DFT results

formula	symmetry	system	method	remark	result
orthorhombic Zn10PdNi	Imm2, orthorhombic	under uniaxial strain of +2.25% in the [010] direction	LDA	-	DOS within ~0.4 eV of EF 0.287 states/eV per atom
orthorhombic ZnMgRu2Cr	Pmmn, orthorhombic	-	MS-B86bl	-	DOS within ~0.4 eV of EF 0.674 states/eV per atom
TaWN2	P-3m1	-	PBEsol	-	DOS within ~0.4 eV of EF 0.358 states/eV per atom
C12H16Cl2AuN4O2	P-1	-	GAM	doubtful: the average over energy may be far from the value at the Fermi level itself, and can even change the other way	DOS within ~0.4 eV of EF 0.074 states/eV per atom
trigonal SnNbZrS6	P-31c, trigonal	-	r2SCAN+D3(BJ)	-	DOS within ~0.4 eV of EF 0.245 states/eV per atom
La2SbSe	R-3m	-	PBEsol	-	DOS within ~0.4 eV of EF 0.433 states/eV per atom; total energy with respect to the P4/mmm-ordered phase -17.77 meV per atom
PbSi5Ge6	P3m1	at 1 GPa	r2SCAN	-	DOS within ~0.4 eV of EF 0.137 states/eV per atom
monoclinic Sn2Ba4Sb5	P2/m, monoclinic	-	r2SCAN	-	DOS within ~0.4 eV of EF 0.395 states/eV per atom
CoPt2Ni3Si6	P4mm	+0.5% uniaxial strain along [110]	PBEsol	-	DOS within ~0.4 eV of EF 0.299 states/eV per atom; strain energy Es 0.271 meV per atom; applied uniaxial stress (σ > 0 for tension) 1.442 GPa
Fe5Ni6Al	Immm	+1.5% uniaxial strain along [001], other dimensions held	r2SCAN	-	DOS within ~0.4 eV of EF 0.594 states/eV per atom; spin polarization near EF -49.58 %; maximum atom-resolved spin moment 2.968 Bohr magnetons
monoclinic Y6AsBi3Sb2	C2, monoclinic	-	r2SCAN	-	DOS within ~0.4 eV of EF 0.127 states/eV per atom
Nb4Co3Ni3Cu2	Pm	+1.6% biaxial strain in the (001) plane	r2SCAN+SOC	-	DOS within ~0.4 eV of EF 1.223 states/eV per atom
orthorhombic In3Al3P2N3Sb	Pmm2, orthorhombic	-	LDA	-	DOS within ~0.4 eV of EF 0.255 states/eV per atom
hexagonal NbTe2	P63/mmc, hexagonal	-	r2SCAN	-	DOS within ~0.4 eV of EF 0.633 states/eV per atom
AlMo	R-3m	-	SCAN+rVV10	-	DOS within ~0.4 eV of EF 0.601 states/eV per atom; energy relative to the C2/m phase 154.1 meV per atom
trigonal Rh8HfIn3	P3m1, trigonal	in the unit cell of Cd3HfRh8	r2SCAN	-	DOS within ~0.4 eV of EF 0.844 states/eV per atom